compound & symmetry & system & functional & remark & result \\
\hline
Al$_{6}$CoGe$_{2}$ & P$\bar{6}$2m, hexagonal & - & SOGGA & - & DOS within ~0.2 eV of E$_{F}$ 0.235 states/eV per atom \\
PdRh$_{4}$Ta$_{5}$(110) slab & P4/mmm, tetragonal & film thickness 8.0 Å & DFT (r2SCAN) & - & E$_{surf}$ 2.73 J/m2 \\
Br$_{6}$Fr$_{2}$KY(110) slab & Fm$\bar{3}$m, cubic & film thickness 16.5 Å & hybrid DFT (HSE06) & - & theoretical electronic band gap 5.04 eV \\
vysotskite (PdS) & - & Br atom occupying a S lattice site ($\mathrm{Br_{S}}$), on 1 of 16 sublattice sites & MACE-MPA-0 (machine-learned potential) & - & substitutional energy 0.46 eV \\
Al$_{5}$Rh$_{4}$Ta(110) slab & P4/mmm, tetragonal & film thickness 4.2 Å & DFT (r2SCAN) & doubtful & DOS within ~0.2 eV of E$_{F}$ 0.492 states/eV per atom \\
AlGa$_{2}$InS$_{6}$ & C2/c, monoclinic & - & SCAN+rVV10 & - & m$_{e}$* 0.19 m_e \\
F$_{6}$FrOs(11$\bar{2}$0) slab & R$\bar{3}$, rhombohedral & film thickness 4.0 Å & DFT (PBEsol) & - & E$_{surf}$ 0.08 J/m2 \\
C$_{8}$Si$_{5}$Ti$_{3}$ & Cm, monoclinic & Al atom occupying a Si lattice site ($\mathrm{Al_{Si}}$) (site 5 of 5), on 1 of 10 sublattice sites & hybrid DFT (HSE06) & - & theoretical largest gap near E$_{F}$ 1.925 eV; theoretical E$_{LUMO}$ − E$_{HOMO}$ 0.000 eV \\
Si$_{2}$VZr$_{2}$ & P4/mbm, tetragonal & - & DFT (PBEsol) & - & DOS within ~0.2 eV of E$_{F}$ 0.576 states/eV per atom \\
Al$_{5}$Co$_{4}$Cu & P4/mmm, tetragonal & Sn atom occupying an Al lattice site ($\mathrm{Sn_{Al}}$) (site 1 of 3), 20% Sn-doped & DFT (r2SCAN) & - & DOS within ~0.4 eV of E$_{F}$ 0.475 states/eV per atom \\
As$_{4}$S$_{3}$Sc$_{8}$ & C2/m, monoclinic & Ti atom occupying a Sc lattice site ($\mathrm{Ti_{Sc}}$) (next to 2 As and 3 S), on 1 of 16 sublattice sites & DFT (r2SCAN) & - & unit cell dimension a 10.59 Å; unit-cell edge length b 10.61 Å; c lattice constant 7.488 Å; average bond length at the dopant site (5 nearest neighbors) 2.589 Å; relative change in volume per atom -0.927 % \\
MoN$_{2}$Ti$_{2}$Zr & P2/m, monoclinic & neutral Ti-on-Mo antisite defect ($\mathrm{Ti_{Mo}}$), 24-atom host supercell, chemical potentials taken from the elemental phases & DFT (r2SCAN) & - & formation enthalpy -1.30 eV \\
HgMg$_{2}$S$_{3}$ & Fdd2, orthorhombic & - & LAK & doubtful: it includes the strain energy of another functional's geometry & E$_{f}$ -1.15 eV per atom \\
C$_{2}$Hf$_{3}$N & P$\bar{3}$m1, trigonal & - & DFT (r2SCAN) & - & unit cell dimension a 3.258 Å; c lattice constant 7.978 Å \\
Co$_{2}$Cr(001) slab & Cmcm, orthorhombic & film thickness 7.8 Å & DFT (PBEsol) & doubtful & DOS within ~0.2 eV of E$_{F}$ 1.361 states/eV per atom; spin polarization around the Fermi energy -19.91 %; highest spin moment of any atom 1.022 μ_B \\
CHfN$_{3}$Zr$_{3}$ & P4mm, tetragonal & Pb atom occupying a Zr lattice site ($\mathrm{Pb_{Zr}}$) (next to 6 N), on 1 of 12 sublattice sites & OFR2 & - & DOS within ~0.4 eV of E$_{F}$ 0.278 states/eV per atom \\
Ag$_{2}$CuIr$_{3}$Ni & Cm, monoclinic & - & DFT (r2SCAN) & - & density ρ 15.39 g cm⁻³; average nearest-neighbor distance ⟨d$_{NN}$⟩ 2.642 Å; unit cell dimension a 8.636 Å; unit-cell edge length b 3.811 Å; c lattice constant 6.083 Å; lattice angle β of the conventional cell 99.66 ° \\
Al$_{8}$Au$_{4}$CaSi & P4mm, tetragonal & neutral Au-on-Al antisite defect ($\mathrm{Au_{Al}}$) (site 1 of 4), 28-atom supercell & DFT (r2SCAN) & - & DOS within ~0.4 eV of E$_{F}$ 0.270 states/eV per atom \\
Ba$_{2}$O$_{6}$SnTi & Fm$\bar{3}$m, cubic & - & hybrid DFT (HSE06) & - & arithmetic mean of the Voigt and Reuss shear moduli 109.0 GPa; Hill Young's modulus E$_{H}$ 270.2 GPa; ΔE$_{mix}$ vs. P4mm BaTiO$_{3}$ and P4mm BaSnO$_{3}$ -2.487 meV/atom; ν$_{H}$ 0.239; longitudinal acoustic velocity (polycrystalline average) 6.878 km s⁻¹; isotropic aggregate V$_{S}$ 4.026 km s⁻¹ \\
BBe$_{2}$H$_{3}$O$_{5}$ & P1, triclinic & neutral H monovacancy ($\mathrm{V_{H}}$) (site 1 of 3), 33-atom supercell & mTASK & - & M$_{tot}$ per cell 0.998 μ_B; highest spin moment of any atom 0.578 μ_B \\
CdPb$_{3}$SSe$_{3}$ & - & atomically thin sheet & HLE17 & doubtful & conduction band minimum below the vacuum level 4.01 eV \\
AgCoY$_{2}$(110) slab & P4/mmm, tetragonal & film thickness 9.5 Å & PBEsol+DMFT & - & theoretical electronic band gap 0.00 eV \\
InMgRhZr & F$\bar{4}$3m, cubic & Sc atom occupying a Zr lattice site ($\mathrm{Sc_{Zr}}$), on 1 of 16 sublattice sites & DFT (r2SCAN) & - & substitutional energy 0.16 eV \\
Pt$_{2}$S$_{2}$Se$_{4}$Zr & Cm, monoclinic & - & HSE06+D3 & - & unit cell dimension a 18.30 Å; unit-cell edge length b 3.664 Å; c lattice constant 5.888 Å; density ρ 7.246 g cm⁻³; average nearest-neighbor distance ⟨d$_{NN}$⟩ 2.468 Å; lattice angle β of the conventional cell 90.90 ° \\
La$_{3}$NSeTe(010) slab & P2$_{1}$/m, monoclinic & film thickness 6.3 Å & SCAN+rVV10 & - & E$_{vac}$ − E$_{F}$ 2.77 eV \\
Fe$_{6}$Ge$_{4}$Sc(0001) slab & R$\bar{3}$m, rhombohedral & film thickness 19.6 Å & PET-OMat-S (machine-learned potential) & not the ground state & E$_{surf}$ 1.32 J/m2 \\
In7GaP7As & Pm & neutral In vacancy (site 6 of 7), 32-atom cell, from the pure elements & DFT (LDA) & doubtful: it includes the strain energy of another functional's geometry & formation enthalpy 4.30 eV \\
Sr2Cu3O5 & Cmmm & Ag substituting for Sr, 1 in 8 & PET-OMAD-S (machine-learned potential) & - & substitutional energy 6.30 eV \\
Ca$_{3}$CuMgSe$_{5}$ & Imm2, orthorhombic & - & DFT (r2SCAN) & - & average distance between Ca and its 6 nearest neighbours 2.905 Å \\
Al$_{3}$NiPt & P3m1, trigonal & - & DFT (r2SCAN) & - & DOS within ~0.4 eV of E$_{F}$ 0.218 states/eV per atom; ΔE$_{mix}$ vs. P$\bar{3}$m1 Al$_{3}$Ni$_{2}$ and P$\bar{3}$m1 Al$_{3}$Pt$_{2}$ 13.69 meV/atom \\
Au$_{3}$CuIn$_{2}$Sn$_{3}$(11$\bar{2}$0) slab & P3m1, trigonal & film thickness 6.9 Å & hybrid DFT (HSE06) & - & DOS within ~0.2 eV of E$_{F}$ 0.429 states/eV per atom \\
In$_{2}$O$_{7}$Si$_{2}$ & Fd$\bar{3}$m, cubic & Zn atom occupying an In lattice site ($\mathrm{Zn_{In}}$), on 1 of 8 sublattice sites & hybrid DFT (HSE06) & - & theoretical largest gap near E$_{F}$ 3.346 eV; theoretical E$_{LUMO}$ − E$_{HOMO}$ 0.000 eV; M$_{tot}$ per cell 1 μ_B; highest spin moment of any atom 0.159 μ_B \\